Simulation summary

| Compound | Space group | Case | Method | Remark | Result |
|---|---|---|---|---|---|
| BaNiPb3 | I4mm | keeping the BaNiSn3 lattice | DFT (PBEsol) | - | average DOS within approximately ±0.2 eV of the Fermi level 0.337 states/eV per atom |
| MnFe2Pt2Ni5 | P4/mmm | - | BEEF-vdW | - | average DOS within approximately ±0.2 eV of the Fermi level 1.151 states/eV per atom; spin polarisation near the Fermi level -35.14 %; largest single-site spin moment (m_max) 3.347 μ_B |
| MnCo | Pm-3m | +4.5% uniaxial strain along [001], other dimensions held | WC | - | average DOS within approximately ±0.2 eV of the Fermi level 0.910 states/eV per atom; mean magnitude of the group velocity on the Fermi surface 3.111 10⁵ m/s; spin polarisation near the Fermi level 82.43 %; largest single-site spin moment (m_max) 2.755 μ_B |
| Rb2TcF6 | P-3m1 | - | r2SCAN meta-GGA | doubtful: the average over energy may be far from the value at the Fermi level itself, and can even change the other way | average DOS within approximately ±0.2 eV of the Fermi level 1.790 states/eV per atom |
| CuNi3Sn3 | Cm | - | r2SCAN meta-GGA | - | average DOS within approximately ±0.2 eV of the Fermi level 0.454 states/eV per atom |
| BaSrRhGe | R3m | -3% biaxial strain in the (0001) plane | SCAN | - | average DOS within approximately ±0.2 eV of the Fermi level 0.949 states/eV per atom |
| WPt5 | P4/mmm | at p = 20 GPa | vdW-DF3-opt1 | - | average DOS within approximately ±0.2 eV of the Fermi level 1.104 states/eV per atom |
| Hf4NbN4 | I4/m | at 10 GPa | r2SCAN meta-GGA | - | average DOS within approximately ±0.2 eV of the Fermi level 0.288 states/eV per atom |
| Sc3Se2S | Immm | - | MS1 | - | average DOS within approximately ±0.2 eV of the Fermi level 0.496 states/eV per atom |
| Al2Te5 | C2/m | - | mTASK | - | average DOS within approximately ±0.2 eV of the Fermi level 0.400 states/eV per atom |
| WNb | R-3m | - | vdW-DF-cx | - | average DOS within approximately ±0.2 eV of the Fermi level 1.174 states/eV per atom; mean magnitude of the group velocity on the Fermi surface 4.931 10⁵ m/s; E − E(Cmme) 472.7 meV per atom |
| WMoP2Sb2 | Cm | - | DFT (PBEsol) | - | average DOS within approximately ±0.2 eV of the Fermi level 0.219 states/eV per atom |
| Zr2IrRu3 | R-3m | (0001) in-plane biaxial strain of +1.5% | optB88-vdW | doubtful: the average over energy may be far from the value at the Fermi level itself, and can even change the other way | average DOS within approximately ±0.2 eV of the Fermi level 1.196 states/eV per atom |
| Sb4AlP5 | I-4m2 | on the lattice of In4AlP5 | DFT-LDA | - | average DOS within approximately ±0.2 eV of the Fermi level 0.453 states/eV per atom |
| Nb3Ru4Ti | I4/mmm | - | r2SCAN+rVV10+SOC | - | average DOS within approximately ±0.2 eV of the Fermi level 0.876 states/eV per atom |
| Mn2CuGa | P4/mmm | - | DFT (PBEsol) | - | average DOS within approximately ±0.2 eV of the Fermi level 0.854 states/eV per atom; mean magnitude of the group velocity on the Fermi surface 2.844 10⁵ m/s; spin polarisation near the Fermi level -34.29 %; largest single-site spin moment (m_max) 2.710 μ_B |
| TaCu3 | P-6m2 | - | TM | - | average DOS within approximately ±0.2 eV of the Fermi level 0.519 states/eV per atom; mean magnitude of the group velocity on the Fermi surface 5.180 10⁵ m/s |
| Si5GeC4 | Imm2 | -1% strain applied along the [100] axis | LAK | - | average DOS within approximately ±0.2 eV of the Fermi level 0.074 states/eV per atom |
| CaSc2TiP4 | P2/m | - | vdW-DF-cx | - | average DOS within approximately ±0.2 eV of the Fermi level 0.192 states/eV per atom |
| BaSrGe4 | P2/m | keeping the BaSrSi4 lattice | r2SCAN meta-GGA | - | average DOS within approximately ±0.2 eV of the Fermi level 0.085 states/eV per atom |
| Mo4AlRuN2 | P-6m2 | -0.5% strain applied along the [11-20] axis | r2SCAN meta-GGA | - | average DOS within approximately ±0.2 eV of the Fermi level 0.616 states/eV per atom; E(ε) − E(0) 0.085 meV per atom; tension-positive uniaxial stress -0.775 GPa |
| Ni5AlAs | P4/mmm | - | DFT (PBEsol) | - | average DOS within approximately ±0.2 eV of the Fermi level 0.194 states/eV per atom |
| TaNi | Pnma | - | r2SCAN+rVV10 | - | average DOS within approximately ±0.2 eV of the Fermi level 0.698 states/eV per atom |
| Sc4Ni3In | R-3m | - | HSE06 hybrid DFT | - | average DOS within approximately ±0.2 eV of the Fermi level 0.471 states/eV per atom; shear modulus (VRH average) 38.36 GPa; VRH Young's modulus 102.1 GPa; elastic stiffness coefficient c11 149.1 GPa; elastic stiffness coefficient c12 87.48 GPa; elastic stiffness coefficient c13 66.54 GPa |
| MoCo5 | Cmmm | (100) in-plane biaxial strain of -3% | DFT (PBEsol) | - | average DOS within approximately ±0.2 eV of the Fermi level 1.326 states/eV per atom; spin polarisation near the Fermi level -18.65 %; largest single-site spin moment (m_max) 0.984 μ_B; E(ε) − E(0) 24.09 meV per atom; mean in-plane stress σ_∥ (positive = tensile) -12.36 GPa |
| Pd3CuIn2 | P3m1 | - | LDA (VWN) | doubtful | average DOS within approximately ±0.2 eV of the Fermi level 0.417 states/eV per atom |
| EuCu | P63/mmc | - | HSEsol | - | average DOS within approximately ±0.2 eV of the Fermi level 0.509 states/eV per atom; spin polarisation near the Fermi level 27.91 %; largest single-site spin moment (m_max) 7.002 μ_B |
| WAg | Pm-3m | at 12 GPa | DFT-LDA | - | average DOS within approximately ±0.2 eV of the Fermi level 1.157 states/eV per atom; mean magnitude of the group velocity on the Fermi surface 3.991 10⁵ m/s |
| CsNaMgCdBi2 | Pmm2 | - | DFT (PBEsol) | - | average DOS within approximately ±0.2 eV of the Fermi level 0.065 states/eV per atom |
| W2Ga3 | P-1 | keeping the V2Ga3 lattice | r2SCAN-L | - | average DOS within approximately ±0.2 eV of the Fermi level 0.509 states/eV per atom |
| TaNbWRu3 | P4mm | - | revTPSS | - | average DOS within approximately ±0.2 eV of the Fermi level 0.897 states/eV per atom |
| Mg2Hg2ZnTe5 | R3m | - | SCAN | - | average DOS within approximately ±0.2 eV of the Fermi level 0.448 states/eV per atom |